crystal; space group; system; functional; remark; result; experiment
Ta6W5Mo; Immm; -; DFT-PBEsol; -; lowest optical phonon at the zone centre (negative if imaginary) 118.5 cm⁻¹; -
TaN; P-62m; +3% uniaxial strain along [1-100], other dimensions held; TM; doubtful: the average over energy may be far from the value at the Fermi level itself, and can even change the other way; density of states within about 0.2 eV of the Fermi level 0.101 states/eV per atom; -
Al5As4Sb; Imm2; under biaxial strain of +1.2% in the (001) plane; PET-MAD-S 1.6 (machine-learned potential); -; "energy relative to the unstrained cell 2.121 meV/atom; mean in-plane stress, positive in tension 1.145 GPa"; -
rock-salt YSe; Fm-3m; -; DFT-PBEsol; -; calculated band gap 0.0 eV; band gap 0 eV (a metal, no gap)
Al6O; R-3m; fixed Ga6O cell; MACE-MPA-0 (machine-learned potential); without LO-TO splitting; top optical phonon 620 cm⁻¹; -
Hf2VTe6; C2/m; -; rVV10; -; bulk modulus 29 GPa; -
Co2Pt2NiAl5; Amm2; -1.2% uniaxial strain along [010]; DFT (r2SCAN); doubtful; largest spin moment on one atom 1.013 μB; -
ScAsTe; P4/nmm; -; hybrid DFT (HSE06); -; density of states within about 0.2 eV of the Fermi level 0.311 states/eV per atom; -
Sr2LiAuIn4; Amm2; -; r2SCAN+rVV10; -; energy of formation -0.5 eV per atom; -
Sr2Bi2O7; C2/m; -; SevenNet-0 (machine-learned potential); without LO-TO splitting; top optical phonon 608 cm⁻¹; -
Pb4CdS3Se2; I4/mmm; ε_[001] = -1.2%, uniaxial; evGW0@r2SCAN; -; calculated band gap 1.0 eV; -
Au3InSn2; P4mm; -; SCAN+rVV10; -; density of states within about 0.2 eV of the Fermi level 0.449 states/eV per atom; -